DFT results

1. MoIr5 (Cmmm), (131) surface: RPA, on RPBE's structures ΔE$_{ads}$ of CO at the RPA level -1.79 eV
2. Co2NdB2(001) (No. 139): RPA, on RPBE's structures ΔE$_{ads}$ of CO at the RPA level -1.22 eV
3. YPt2Al2 (I4/mmm), (001) surface, sites: 2: RPA, on RPBE's structures ΔE$_{ads}$ of CO at the RPA level -0.90 eV
4. Ni$_2$Zn$_3$Si (Fd$\bar{3}$m), (111) slab: RPA, on RPBE's structures ΔE$_{ads}$ of CO at the RPA level -0.72 eV
5. chalcopyrite CuGaTe$_2$, (110) slab, sites: 1: RPA, on RPBE's structures ΔE$_{ads}$ of CO at the RPA level -0.41 eV
6. VPt2Be (P4/mmm), (001) surface, sites: 2: RPA, on RPBE's structures ΔE$_{ads}$ of CO at the RPA level -0.48 eV
7. NaLaCu2P2 (P-3m1), (0001) surface: RPA, on RPBE's structures (remark: relaxed again to a volume 9% larger than its try's) ΔE$_{ads}$ of CO at the RPA level -0.50 eV
8. La$_2$Rh$_6$P (Fm$\bar{3}$m), (111) slab: RPA, on RPBE's structures ΔE$_{ads}$ of CO at the RPA level -2.08 eV
9. Th$_2$Rh$_6$H (Fm$\bar{3}$m), (111) slab: RPA, on RPBE's structures ΔE$_{ads}$ of CO at the RPA level -1.85 eV
10. HfTiCN (R3m), (10$\bar{1}$4) slab: RPA, on RPBE's structures ΔE$_{ads}$ of CO at the RPA level -0.47 eV
11. ordered Mg$_{0.5}$Zn$_{0.5}$S (P$\bar{4}$m2), (112) slab, sites: 1: RPA, on RPBE's structures ΔE$_{ads}$ of CO at the RPA level -0.41 eV
12. BaAg$_3$Cd$_2$ (P6/mmm), (10$\bar{1}$1) slab: RPA, on RPBE's structures (remark: relaxed again to a volume 9% larger than its try's) ΔE$_{ads}$ of CO at the RPA level -0.16 eV